Within r2SCAN+D3(BJ), the V_O (q = 0) defect (next to 3 Cd and 1 Sn) in CdSnO₂ (space group P1) (24-atom cell) is found to have an average outward relaxation of the first-neighbor shell around the defect of -0.152 Å and a maximum displacement of a host atom from its unrelaxed position of 0.594 Å.